crystal	system	method	remark	Maxwellian electron-impact ionization rate coefficient at T_e = 2 eV [m³/s]	Maxwellian electron-impact ionization rate coefficient at T_e = 3 eV [m³/s]	Maxwellian electron-impact ionization rate coefficient at T_e = 5 eV [m³/s]	Maxwellian electron-impact ionization rate coefficient at T_e = 10 eV [m³/s]
gaseous Sn(dmae)2	name: bis(2-dimethylaminoethoxo)tin	binary-encounter-Bethe (BEB) theory on G0W0 levels//ωB97X-D3(BJ)	not checked against measurements	1.5e-15	9.8e-15	5.5e-14	2.7e-13